Calculated properties

orthorhombic Y3RhPd2InSn2 [Amm2] by r2SCAN → interband ε2 at 3 eV 16, interband ε2 at 5 eV 7.3
orthorhombic Yb2PtGe6 [Amm2] by r2SCAN → interband ε2 at 0.5 eV 95, interband ε2 at 0.75 eV 66, interband ε2 at 1 eV 35, interband ε2 at 1.25 eV 29, interband ε2 at 1.5 eV 25, interband ε2 at 2 eV 17
tetragonal La2Pt4SnGe3 [P-4m2] by r2SCAN → interband ε2 at 0.5 eV 56, interband ε2 at 0.75 eV 37, interband ε2 at 1 eV 27, interband ε2 at 1.25 eV 21, interband ε2 at 1.5 eV 18, interband ε2 at 2 eV 13
cubic La4GaSe3 [Pm-3m] by r2SCAN+rVV10 → interband ε2 at 0.5 eV 41, interband ε2 at 0.75 eV 24, interband ε2 at 1 eV 29, interband ε2 at 1.25 eV 15, interband ε2 at 1.5 eV 9.5, interband ε2 at 2 eV 7.6
hcp rhodium [P63/mmc] by r2SCAN → interband ε2 at 0.5 eV 149, interband ε2 at 0.75 eV 94, interband ε2 at 1 eV 70, interband ε2 at 1.25 eV 52, interband ε2 at 1.5 eV 49, interband ε2 at 2 eV 36
orthorhombic CaHgSi [Cmcm] by r2SCAN → interband ε2 at 3 eV 13, interband ε2 at 5 eV 5.9
orthorhombic Cs7Au5H2 [Immm] by r2SCAN → interband ε2 at 3 eV 0.49, interband ε2 at 5 eV 4.2
rhombohedral Hf2ZrN2 [R-3m] by r2SCAN → interband ε2 at 0.5 eV 42, interband ε2 at 0.75 eV 45, interband ε2 at 1 eV 30, interband ε2 at 1.25 eV 29, interband ε2 at 1.5 eV 26, interband ε2 at 2 eV 17
YAu2Al2 [P4/nmm] by r2SCAN → interband ε2 at 0.5 eV 53, interband ε2 at 0.75 eV 31, interband ε2 at 1 eV 26, interband ε2 at 1.25 eV 23, interband ε2 at 1.5 eV 19, interband ε2 at 2 eV 11
orthorhombic Nb2Ru5Si [Pbam] by r2SCAN → interband ε2 at 0.5 eV 64, interband ε2 at 0.75 eV 44, interband ε2 at 1 eV 34, interband ε2 at 1.25 eV 33, interband ε2 at 1.5 eV 29, interband ε2 at 2 eV 28
Ag4BrF3 [Cmmm] by r2SCAN → interband ε2 at 0.5 eV 0.22, interband ε2 at 0.75 eV 0.17, interband ε2 at 1 eV 0.14, interband ε2 at 1.25 eV 0.13, interband ε2 at 1.5 eV 0.13, interband ε2 at 2 eV 0.29
monoclinic AgBiSn2Te4 [P2/m] by r2SCAN+rVV10 → interband ε2 at 0.5 eV 29, interband ε2 at 0.75 eV 57, interband ε2 at 1 eV 60, interband ε2 at 1.25 eV 67, interband ε2 at 1.5 eV 46, interband ε2 at 2 eV 29